{"formula": "beta′-MoO3", "sg": "P21/c, no. 14", "case": "temperature: 900, bands: hse06, carriers: electrons, doping: 19", "xc": "phonons at Γ and the response to a field (r²SCAN)", "effective polar optical phonon energy [meV]": 79}
{"formula": "cubic Hf3N4", "sg": "I-43d, no. 220", "case": "temperature: 300, carriers: electrons, doping: 19", "xc": "DFT (r2SCAN)", "effective polar optical phonon energy [meV]": 74, "longitudinal elastic stiffness given to AMSET [GPa]": 398}
{"formula": "Cu3TaTe4", "sg": "P-43m, no. 215", "case": "temperature: 600, carriers: electrons, doping: 19", "xc": "DFT (r2SCAN)", "effective polar optical phonon energy [meV]": 17, "longitudinal elastic stiffness given to AMSET [GPa]": 65}
{"formula": "SrTi2O5", "sg": "Cmcm, no. 63", "case": "temperature: 300, carriers: holes, doping: 19", "xc": "DFT (r2SCAN)", "effective polar optical phonon energy [meV]": 77, "longitudinal elastic stiffness given to AMSET [GPa]": 222}